Simulation summary

Calculations on K3Ce2PuSe6 (C2/m) with r2SCAN+rVV10 yield a net magnetization of 0.6 Bohr magnetons per atom.

With r2SCAN+U, we obtain for dicalcium manganate (Cmce) a net magnetization of 0.0 Bohr magnetons per atom.

With r2SCAN+U, we obtain for Cs3SrPu2O9 (Cm) a net magnetization of 0.1 Bohr magnetons per atom.

Calculations on Y4Cu3Ga (Pmm2) with DFT (r2SCAN) yield a net magnetization of 0.0 Bohr magnetons per atom.

Calculations on CaMn4O8 (P-1) with r2SCAN+U yield a net magnetization of 0.0 Bohr magnetons per atom.

With DFT (r2SCAN), we obtain for Hf3Co6P5 (Pmmn) a net magnetization of 0.1 Bohr magnetons per atom.

Calculations on YCu2F6 (C2/m) with DFT (r2SCAN) yield a net magnetization of 0.1 Bohr magnetons per atom.

With r2SCAN+U+rVV10, we obtain for V3Br7Cl (P3m1) a net magnetization of 0.6 Bohr magnetons per atom.